Calculated properties

Task: estimate the WC result for a Ti3GaAl2(0 0 1) slab [P2/m] (d_slab = 20.8 Å).
Answer: calculated VBM–CBM gap 0.00 eV

Q: What does HSE06 hybrid DFT give for a LiCuH2(1 1 0) slab [I-42d] (d_slab = 9.0 Å)?
A: The calculated VBM–CBM gap is 2.84 eV.